DFT results

When the C–N antisite pair in rhombohedral Sc2(CN2)3 (scandium carbodiimide) (space group R-3c) (charge: 0) is calculated with r2SCAN, the energy to exchange two nearby atoms is 2.89 eV.